Calculated properties

We ran r2SCAN on RhSrGe3 (space group I4mm) and found that its √⟨u²⟩ per Cartesian component for Sr at 0 K is 0.042 Å, its √⟨u²⟩ per Cartesian component for Rh at 0 K is 0.035 Å and its √⟨u²⟩ per Cartesian component for Ge at 0 K is 0.044 Å.
When SnBaS2 (space group P2_1/c) is calculated with r²SCAN+rVV10, the √⟨u²⟩ per Cartesian component for Ba at 0 K is 0.042 Å, the √⟨u²⟩ per Cartesian component for Sn at 0 K is 0.044 Å and the √⟨u²⟩ per Cartesian component for S at 0 K is 0.057 Å.
When Ca2SF2 (space group P-3m1) is calculated with r2SCAN, the √⟨u²⟩ per Cartesian component for Ca at 0 K is 0.048 Å, the √⟨u²⟩ per Cartesian component for S at 0 K is 0.050 Å and the √⟨u²⟩ per Cartesian component for F at 0 K is 0.064 Å.
We ran r²SCAN+rVV10 on SnBaTe2 (space group P2_1/c) and found that its √⟨u²⟩ per Cartesian component for Ba at 0 K is 0.045 Å, its √⟨u²⟩ per Cartesian component for Sn at 0 K is 0.048 Å and its √⟨u²⟩ per Cartesian component for Te at 0 K is 0.045 Å.
We ran r²SCAN+U on CdCoAsO5H (space group Pnma) and found that its √⟨u²⟩ per Cartesian component for Cd at 0 K is 0.047 Å, its √⟨u²⟩ per Cartesian component for Co at 0 K is 0.042 Å, its √⟨u²⟩ per Cartesian component for H at 0 K is 0.124 Å, its √⟨u²⟩ per Cartesian component for As at 0 K is 0.036 Å and its √⟨u²⟩ per Cartesian component for O at 0 K is 0.061 Å.
When Ba4Sb2O (space group I4mm) is calculated with r²SCAN+rVV10, the √⟨u²⟩ per Cartesian component for Ba at 0 K is 0.043 Å, the √⟨u²⟩ per Cartesian component for Sb at 0 K is 0.042 Å and the √⟨u²⟩ per Cartesian component for O at 0 K is 0.069 Å.
We ran r2SCAN on Mo2C (space group P-31m) and found that its √⟨u²⟩ per Cartesian component for Mo at 0 K is 0.033 Å and its √⟨u²⟩ per Cartesian component for C at 0 K is 0.051 Å.
When TbNaO2 (space group I4_1/amd) is calculated with r2SCAN, the √⟨u²⟩ per Cartesian component for Na at 0 K is 0.067 Å, the √⟨u²⟩ per Cartesian component for Tb at 0 K is 0.030 Å and the √⟨u²⟩ per Cartesian component for O at 0 K is 0.056 Å.
We ran r²SCAN+rVV10 on Mg2Te3 (space group C2/c) and found that its √⟨u²⟩ per Cartesian component for Mg at 0 K is 0.067 Å and its √⟨u²⟩ per Cartesian component for Te at 0 K is 0.043 Å.
When RhCrAlO6 (space group P4_2nm) is calculated with r2SCAN, the √⟨u²⟩ per Cartesian component for Al at 0 K is 0.043 Å, the √⟨u²⟩ per Cartesian component for Cr at 0 K is 0.037 Å, the √⟨u²⟩ per Cartesian component for Rh at 0 K is 0.028 Å and the √⟨u²⟩ per Cartesian component for O at 0 K is 0.050 Å.
When Pt2NiSe6 (space group C2/m) is calculated with r²SCAN+rVV10, the √⟨u²⟩ per Cartesian component for Ni at 0 K is 0.040 Å, the √⟨u²⟩ per Cartesian component for Pt at 0 K is 0.029 Å and the √⟨u²⟩ per Cartesian component for Se at 0 K is 0.040 Å.
We ran r2SCAN on zinc-blende ZnS and found that its √⟨u²⟩ per Cartesian component for Zn at 0 K is 0.047 Å and its √⟨u²⟩ per Cartesian component for S at 0 K is 0.049 Å.
When CrSiSe3 (space group R-3) is calculated with r²SCAN+rVV10, the √⟨u²⟩ per Cartesian component for Cr at 0 K is 0.044 Å, the √⟨u²⟩ per Cartesian component for Si at 0 K is 0.048 Å and the √⟨u²⟩ per Cartesian component for Se at 0 K is 0.042 Å.
We ran r2SCAN on Ti5Sc3N8 (space group R-3m) and found that its √⟨u²⟩ per Cartesian component for Sc at 0 K is 0.037 Å, its √⟨u²⟩ per Cartesian component for Ti at 0 K is 0.039 Å and its √⟨u²⟩ per Cartesian component for N at 0 K is 0.049 Å.
We ran r2SCAN on ScCu3O6 (space group Cmmm) and found that its √⟨u²⟩ per Cartesian component for Cu at 0 K is 0.036 Å, its √⟨u²⟩ per Cartesian component for Sc at 0 K is 0.049 Å and its √⟨u²⟩ per Cartesian component for O at 0 K is 0.053 Å.
We ran r²SCAN+U on MoZr2Ba3O9 (space group C2/m) and found that its √⟨u²⟩ per Cartesian component for Ba at 0 K is 0.037 Å, its √⟨u²⟩ per Cartesian component for Zr at 0 K is 0.031 Å, its √⟨u²⟩ per Cartesian component for Mo at 0 K is 0.030 Å and its √⟨u²⟩ per Cartesian component for O at 0 K is 0.061 Å.
When Ru2ZnO6 (space group P321) is calculated with r2SCAN, the √⟨u²⟩ per Cartesian component for Zn at 0 K is 0.040 Å, the √⟨u²⟩ per Cartesian component for Ru at 0 K is 0.029 Å and the √⟨u²⟩ per Cartesian component for O at 0 K is 0.052 Å.
We ran r²SCAN+U on SrLa3Mn3CrO12 (space group R3) and found that its √⟨u²⟩ per Cartesian component for Sr at 0 K is 0.040 Å, its √⟨u²⟩ per Cartesian component for La at 0 K is 0.034 Å, its √⟨u²⟩ per Cartesian component for Mn at 0 K is 0.035 Å, its √⟨u²⟩ per Cartesian component for Cr at 0 K is 0.035 Å and its √⟨u²⟩ per Cartesian component for O at 0 K is 0.059 Å.
When KBrF4 (space group I4/mcm) is calculated with r2SCAN, the √⟨u²⟩ per Cartesian component for K at 0 K is 0.064 Å, the √⟨u²⟩ per Cartesian component for Br at 0 K is 0.047 Å and the √⟨u²⟩ per Cartesian component for F at 0 K is 0.078 Å.
When SnGaBa2P (space group P2_1/m) is calculated with r²SCAN+rVV10, the √⟨u²⟩ per Cartesian component for Ba at 0 K is 0.042 Å, the √⟨u²⟩ per Cartesian component for Ga at 0 K is 0.048 Å, the √⟨u²⟩ per Cartesian component for Sn at 0 K is 0.043 Å and the √⟨u²⟩ per Cartesian component for P at 0 K is 0.055 Å.
We ran r2SCAN on Ti2Dy2O7 (space group Fd-3m) and found that its √⟨u²⟩ per Cartesian component for Dy at 0 K is 0.039 Å, its √⟨u²⟩ per Cartesian component for Ti at 0 K is 0.046 Å and its √⟨u²⟩ per Cartesian component for O at 0 K is 0.055 Å.
When In2S3 (space group R-3) is calculated with r2SCAN, the √⟨u²⟩ per Cartesian component for In at 0 K is 0.041 Å and the √⟨u²⟩ per Cartesian component for S at 0 K is 0.052 Å.
We ran r²SCAN+rVV10 on Lu2CCl2 (space group R-3m) and found that its √⟨u²⟩ per Cartesian component for Lu at 0 K is 0.030 Å, its √⟨u²⟩ per Cartesian component for C at 0 K is 0.057 Å and its √⟨u²⟩ per Cartesian component for Cl at 0 K is 0.051 Å.
When ordered spinel Fe5LiO8 is calculated with r²SCAN+U, the √⟨u²⟩ per Cartesian component for Li at 0 K is 0.086 Å, the √⟨u²⟩ per Cartesian component for Fe at 0 K is 0.038 Å and the √⟨u²⟩ per Cartesian component for O at 0 K is 0.054 Å.